Computed values

Q: What does LDA give for tetragonal CaMnSe2 (#141)?
A: The largest local magnetic moment (spin contribution) is 4.588 μB.

Task: estimate the PBEsol result for orthorhombic HfTiFe2H2 (#38) (under biaxial strain of +1.6% in the (001) plane) (remark: doubtful).
Answer: largest local magnetic moment (spin contribution) 0.260 μB

In experiments on MnTe (P63/mmc), the ordered moment is 5 μB (NiAs type, for Mn).
Q: What does PW91 give for alpha-MnTe (P63/mmc)?
A: The largest local magnetic moment (spin contribution) is 4.252 μB.

Task: estimate the PBE result for orthorhombic YCr4As2 (#58).
Answer: largest local magnetic moment (spin contribution) 0.000 μB

Q: What does PBEsol give for a sheet of FeScO2Cl2 (remark: not the ground state)?
A: The largest local magnetic moment (spin contribution) is 3.841 μB.

Q: What does PBE+U give for olivine-type LiNiAsO4?
A: The largest local magnetic moment (spin contribution) is 1.800 μB.

Q: What does r2SCAN give for orthorhombic AgCoMnO4 (#62)?
A: The largest local magnetic moment (spin contribution) is 2.650 μB.

Task: estimate the PBEsol result for rhombohedral ReMnPt4Ga2 (#166) (at 1.5 GPa) (remark: doubtful: the cell may not be fully relaxed).
Answer: largest local magnetic moment (spin contribution) 3.598 μB